DFT results

## PbSnAcKSe4 (I-4m2, #119)
PBEsol results
formation energy: -1.10 eV/atom

## TiRhAl2 (I4/mmm), at 4.5 GPa
HISS results
volume: 14.0 Å³/atom

## scandium oxysulphide (P-3m1, #164), (0001)-plane biaxial strain: +3%, cell clamped out of plane
sX-LDA results
computed smallest direct gap: 3.465 eV

## MoNbTi6Ge4 (C2/m, #12)
r2SCAN results
density: 6.735 g/cm³
mean distance to the nearest neighbour: 2.689 Å
lattice constant a: 8.453 Å
lattice constant b: 7.010 Å
lattice constant c: 6.718 Å
β of the conventional cell: 108.3 °

## ZnCo2Y3 (P4/mmm, #123)
r2SCAN results
volume: 20.7 Å³/atom

## TiSrBaTe2Se2 (P21, #4)
r2SCAN results
volume: 34.7 Å³/atom

## HfPdSi (P-62m)
PET-OMAD-S (machine-learned potential) results
shear modulus (Hill average): 76.25 GPa
Young's modulus (Hill average): 197.9 GPa
energy relative to the Pnma structure: 47.55 meV/atom
Poisson's ratio (Hill average): 0.298
longitudinal speed of sound in a polycrystal: 4.925 km/s
transverse speed of sound in a polycrystal: 2.642 km/s

## TiZrHfO6 (P3m1, #156)
LDA results
remark: doubtful: it includes the strain energy of another functional's geometry
formation energy: -3.40 eV/atom